According to vdW-DF3-opt2, the neutral Nb vacancy in ordered Ta₀.₅Nb₀.₅W₃ [Cmmm, orthorhombic] (32-atom cell) has a DOS within ~0.4 eV of EF of 0.540 states/eV per atom.
At the PBEsol level, a Ba dopant on a Sr site in Cu1 In3 Sr1 [I4mm, tetragonal] (1 in 5) shows a DOS within ~0.4 eV of EF of 0.402 states/eV per atom.
At the HSE03 level, the neutral Ga vacancy (5-fold site) in Ba2 Ga3 Ge1 Zn4 [C222, orthorhombic] (30-atom cell) shows a DOS within ~0.4 eV of EF of 0.399 states/eV per atom.
At the r2SCAN level, Al1 Cu3 Ga4 La2 [P-4m2, tetragonal] shows a DOS within ~0.4 eV of EF of 0.424 states/eV per atom.
At the LDA level, a Pb dopant on an As site (3-fold site) in As3 Se2 [R-3m, rhombohedral] (1 in 21) shows a DOS within ~0.4 eV of EF of 0.299 states/eV per atom.
According to HSE06, a neutral Pt-on-Cu antisite in Ba1 Cu1 Pt1 [P-6m2, hexagonal] (24-atom cell) has a DOS within ~0.4 eV of EF of 0.295 states/eV per atom.
At the rev-vdW-DF2 level, an As dopant on a Si site in Hf2 Pd1 Si2 [Immm, orthorhombic] (1 in 16) shows a DOS within ~0.4 eV of EF of 0.517 states/eV per atom.
According to LDA, Fe2Co3Ge [P-3m1] (remark: doubtful) has a DOS within ~0.4 eV of EF of 1.131 states/eV per atom and a spin polarization ratio near the Fermi energy of -62.45 %.
According to r2SCAN, a neutral Sb vacancy in La2Pt2SbP [P3m1] (24-atom cell) has a DOS within ~0.4 eV of EF of 0.439 states/eV per atom.
At the PBEsol level, Ge1 Li3 [Immm, orthorhombic] shows a DOS within ~0.4 eV of EF of 0.328 states/eV per atom.
At the PBEsol level, a Fe dopant on a Ge site in Ge1 Mn2 [P6₃/mmc, hexagonal] (1 in 12) shows a DOS within ~0.4 eV of EF of 1.009 states/eV per atom, a spin polarization ratio near the Fermi energy of -1.79 %, a total spin moment per cell of 47.45 μB and a largest atomic spin magnetic moment of 2.080 μB.
At the optB88-vdW level, Ca2 Pd1 Pt3 Zn4 [C222, orthorhombic] shows a DOS within ~0.4 eV of EF of 0.299 states/eV per atom.